According to PBEsol, LuO₇Sc₂Ta [C222₁] has a mixing energy relative to Lu₃TaO₇ and Sc₃TaO₇ in the C2221 structure of -26.52 meV atom⁻¹.